First-principles data

MgO (space group Fm-3m), interstitial Cu, charge +2, 1 unpaired electron, no free-carrier scattering by HSE06 (partly with r2SCAN force constants) + T-matrix and Boltzmann transport (remark: the same calculation in r2SCAN missed its lab check on dopants that give free carriers; the defect's scattering is probably a little low; leaves out scattering by the defect's spin or reorientation; may not be converged in the phonon mesh; rough, as an atom is too loosely held to be harmonic) -> lattice thermal conductivity at room temperature for a defect concentration of 1 × 10¹⁷ cm⁻³ 54.7 W/mK, phonon heat conductivity for 1 × 10¹⁸ defects per cubic centimetre at room temperature 53.6 W/mK, 300 K lattice thermal conductivity at a defect density of 1E19 cm-3 48.0 W/mK, lattice thermal conductivity at room temperature for a defect concentration of 1 × 10²⁰ cm⁻³ 28.2 W/mK, κ_lat(300 K) at a defect concentration of 1×10²¹ cm⁻³ 7.83 W/mK
bare Au(111), etch step Cl2(g) → Cl (on 2 Au) + Cl (on 3 Au) (Cl2 breaking its Cl-Cl bond), 1.16 nm² cell by RPBE//r2SCAN+rVV10 (remark: not checked against measurements; a structure isn't fully relaxed) -> ETS − EIS 0.07 eV, transition-state energy relative to the separated reactants 0.13 eV, reverse activation energy 1.26 eV, highest overall barrier between any state and a later state on the energy profile 0.13 eV
Ti5Si3 (space group P63/mcm), F migration by the interstitial mechanism, at the highest saddle for diffusion along [001], F next to 3 Ti by DFT-r2SCAN -> q_Bader(F) -0.86 e, QTAIM atomic basin volume of F 10.4 Å³
the gas-phase ligand exchange HfI4 + SiCl4 → HfClI3 + SiCl3I by transition-state theory with Eckart tunneling on PBE0-D3(BJ)//ωB97X-D3(BJ) (remark: not checked against measurements) -> log10 k_HPL at 100 °C (k in cm³/molecule/s) -28.0, log10 k_HPL at 200 °C (k in cm³/molecule/s) -25.2, log10 k_HPL at 300 °C (k in cm³/molecule/s) -23.3, log10 k_HPL at 400 °C (k in cm³/molecule/s) -22.0
rs-GaN with 8.33 cation% Be and 8.33 cation% Sn, zero stress, one Ga40Be4Sn4N48 special quasirandom structure (SQS) by r2SCAN+rVV10 (remark: not checked against measurements) -> cell length a 4.247 Å
Mo(N(CH3)2)4* → Mo(N(CH3)2)3* + N(CH3)2* step on C-covered Mo(321) (7.2 C atoms per nm²), slab area 1.67 × 10⁻¹⁴ cm² per cell by rev-vdW-DF2 (remark: this method puts whole depositions too far uphill; the surface itself rearranges; an adsorbed state may be short-lived) -> reaction energy with each species adsorbed separately -2.89 eV
hydrolysis of the Si–O bond of Si(OH)2F-OH in aqueous solution, associative pathway in pure water, 3 extra explicit H2O by ωB97M-V/SMD//B3LYP-D4 (remark: this method missed its lab check) -> free energy of the pre-reaction complex with respect to the isolated reactants at 25 °C 5.4 kJ mol⁻¹, free energy of the Si–O bond-forming transition state TS1 relative to the isolated reactants at 25 °C 34.1 kJ mol⁻¹, relative Gibbs energy of intermediate 1 (adduct, 25 °C, separated reactants = 0) 33.7 kJ mol⁻¹, ΔG(TS2, 2 H transfers) vs. separated reactants at 25 °C 59.5 kJ mol⁻¹, G(INT2, adduct) − G(separated reactants) at 25 °C 47.5 kJ mol⁻¹, ΔG(separated reactants → adduct IM3) at 25 °C 30.4 kJ mol⁻¹
amorphous Ga2O3, O atom (bonded to 3 Ga; 2.70 Å from the defect) at an O vacancy (charge 0; the missing O was bonded to 3 Ga; nearest metals Ga at 1.6 Å, Ga at 1.8 Å, Ga at 2.1 Å, Ga at 3.1 Å and Ga at 3.3 Å) by DFT-r2SCAN (remark: such values missed their lab check; a learned potential made the glass) -> ¹⁷O NMR quadrupolar coupling parameter C_Q 6.01 MHz, η (EFG) 0.47
amorphous Si2N2O, reaction Si-O + CH3OH → Si-OCH3 + H-O of one molecule with one Si-O bond, lowest found in a search over such bonds by r2SCAN on r2SCAN+rVV10 geometries (remark: the same calculation in r2SCAN+rVV10 missed its lab check on reaction energies; a learned potential made the glass; the attacked bond doesn't fully break) -> net reaction energy E_rxn (reference: molecule in vacuum and empty glass matrix, negative values favorable) -0.18 eV
Au interstitial in a-Ni55W45, largest interstitial voids as initial sites, relaxed, arithmetic mean over sites by PBEsol on r2SCAN geometries (remark: not checked against measurements; a learned potential made the glass; other atoms move most in some hops) -> saddle-point energy of the lowest-barrier hop relative to bulk Au 2.92 eV
zinc-blende AlAs (space group F-43m, cubic), O_As, charge +1, C3v symmetry, local vibrational mode: the 3rd highest of 5, mostly of atoms other than the defect's O, degenerate, in a phonon gap by DFT-r2SCAN (remark: the structure may be metastable in r2SCAN) -> fraction of the mode's kinetic energy on an Al atom 1.94 Å from the defect's O (largest fraction among 3 such atoms) 0.18, KE(Al)/KE(mode) for Al at 1.94 Å from defect O (2nd highest ratio of 3 such atoms) 0.15, squared amplitude of the normalized mass-weighted eigenvector on a nearby Al atom (larger value of 2 such atoms) 0.07, proportion of the vibrational mode's kinetic energy carried by an Al neighbour 1.94 Å away from the O of the defect (3rd greatest share of 3 such neighbours) 0.07, fraction of the mode's kinetic energy on a nearby Al atom (smaller contribution of 2 such atoms) 0.06
β-Si3N4(0001) surface with 6.0 NH2 groups and 6.0 NH groups per nm², etch step (*N)2(*NH)Si(OH) + H2O(g) + H2O(g) → (*N)(*NH)Si(OH)2 + *NH + H2O(g) (H2O breaking the Si-N back bond (to *N), with a second H2O as the proton's relay), simulation box with 1.50 nm² in-plane area by r2SCAN+rVV10 -> change in outward dipole moment per cell after the reaction step and removal of any gaseous product, relative to the surface before the step 0.21 e Å
copper substituted for silicon at the (114)[1-10] symmetrical tilt grain boundary in C11b-structured WSi2, Si substitutional site, 2.6 Å off the boundary plane, 1 solute/0.82 nm² by DFT-r2SCAN (remark: not checked against measurements) -> solute binding energy relative to a substitutional site in bulk WSi2, negative if bound -0.26 eV
α-quartz SiO2 (space group P3221), Zr on Si's site next to a vacancy of Si, net spin 1 μB at charge +1 and 0 μB at charge 0 by DFT-r2SCAN (remark: from an extrapolated curve; such barriers missed their lab check, and real ones can be far lower) -> classical activation energy for hole capture at charge 0, from the CC diagram 0.17 eV, Marcus activation energy for hole capture by the defect in charge state 0 0.21 eV
gaseous Mo(HCOO)(OH)Cl4 by ωB97X-D3(BJ) (remark: a species has a lower, rearranged form) -> molecular dipole moment 3.03 D
Cu (space group Fm-3m), Co-Cl pair (Co on Cu's site and Cl on Cu's site), 108-site supercell by DFT-r2SCAN (remark: not checked against measurements; a lower filling of the d orbitals may be missing; only an order of magnitude, with no vibrational entropy) -> log₁₀ K_pair at 100 °C (dilute-limit equilibrium ratio of pair concentration to the product of isolated-solute concentrations, all per host atom) 1.8, log₁₀ K_pair at 400 °C (dilute-limit equilibrium ratio of pair concentration to the product of isolated-solute concentrations, all per host atom) 1.7
clean Ge(111)-(2×2) with adatoms, reaction Ga(C2H5)3(g) → Ga(C2H5)2* + C2H5* (dissociative adsorption; Ga(C2H5)2 goes to the Ge rest atom and C2H5 to the Ge adatom) at an adatom and the nearest rest atom (bare Ge and bare Ge), slab model with a 1.66 nm² lateral cell by HSE06-D3(BJ)//r2SCAN+rVV10 (remark: r2SCAN+rVV10 missed its lab check on barriers) -> activation barrier relative to the adsorbed state 0.42 eV, transition-state energy relative to the separated reactants -0.90 eV, reverse activation energy 1.11 eV, energetic span δE, max(Ej − Ei) with state j after state i 0.42 eV
tetragonal (P42/nmc) HfO2 with Sc on 6.25% of the cation sites and H on 3.12% of the anion sites, stress-free, one quasi-random Hf30Sc2O62H2 cell by r2SCAN+rVV10 -> cell volume per cation 32.90 Å³
amorphous In-Zn oxide (In:Zn = 1:3), Zn atom (bonded to 4 O at 1.92 to 2.07 Å), defect-free, quenched sample 6 by DFT-r2SCAN (remark: such values missed their lab check; a learned potential made the glass) -> C_Q(⁶⁷Zn) -22.6 MHz, η (EFG) 0.76
Ca and Si co-doped wurtzite AlN (16.7% and 16.7% of cation sites, respectively), (0001) film, equibiaxial strain -1%, one SQS realization (Al32Ca8Si8N48), lowest unconstrained path found for polarization switching in 48 f.u. by HSE06 on r2SCAN+rVV10 geometries -> calculated electronic band gap (at the transition state) 3.61 eV
a-Hf2Si2O5N2, reaction Si-O + HBr → Si-Br + H-O of one molecule with one Si-O bond, reactant complex, for one Si–O bond (1.61 Å, Si–O–Si angle 176°) chosen for a low-lying TS, with 3 O and 1 N around the attacked Si and 2 Si around the leaving O by r2SCAN+rVV10 (remark: a learned potential made the glass; other bonds change too) -> attacked-Si Bader charge 3.22 e, net atomic charge of the leaving O from Bader analysis -1.65 e, net Bader charge on the reacting molecule's Br -0.19 e, Bader effective charge of the H atom that undergoes transfer 0.22 e
CoSi2 (space group Fm-3m, cubic), cleavage fracture on a (111) plane decorated with Re_Co substitutional defects, fluorite structure, Re sheet at 2.05 nm⁻², i.e. 1/4 per planar primitive cell, no net charge, cut through the 1.53 Å interlayer gap, Si outermost on both fracture faces, Re present before cleaving by DFT-r2SCAN -> q_Bader(Re) -1.27 e, nearest Re–Si separation 2.463 Å, out-of-plane expansion at the sheet 0.16 Å
C (space group Fd-3m, cubic), Be_C-N_C complex, in the q = -1 charge state by DFT-r2SCAN (remark: such values missed their lab check; one k-point can split like atoms by about 0.3 eV) -> initial-state C 1s core-level shift (CLS) in binding energy vs. pristine bulk, mean over 3 atoms 1.9 Å from the defect centre 0.41 eV, initial-state C 1s core-level shift (CLS) in binding energy vs. pristine bulk, mean over 3 atoms 2.1 Å from the defect centre -3.48 eV, initial-state C 1s core-level shift (CLS) in binding energy vs. pristine bulk, mean over 5 atoms 2.6 Å from the defect centre -0.54 eV, initial-state C 1s core-level shift (CLS) in binding energy vs. pristine bulk, mean over 2 atoms 2.7 Å from the defect centre -1.10 eV, initial-state C 1s core-level shift (CLS) in binding energy vs. pristine bulk, mean over 3 atoms 3.1 Å from the defect centre -0.41 eV, initial-state C 1s core-level shift (CLS) in binding energy vs. pristine bulk, mean over 3 atoms 3.2 Å from the defect centre -1.18 eV
amorphous Ga-Zn oxide (Ga:Zn = 1:1), Zn atom (neighbours O at 1.88, 1.89 and 1.90 Å; nearest metal Zn at 2.80 Å; 2.51 Å from the defect) at an O vacancy (charge +2; the missing O was bonded to 2 Ga and 1 Zn; nearest metals Zn at 2.5 Å, Ga at 2.9 Å, Ga at 2.9 Å, Zn at 2.9 Å and Ga at 3.1 Å) by LAK on r2SCAN geometries (remark: such values missed their lab check; a learned potential made the glass; includes a lasting rearrangement of the glass) -> C_Q(⁶⁷Zn) 52.1 MHz, η (EFG) 0.33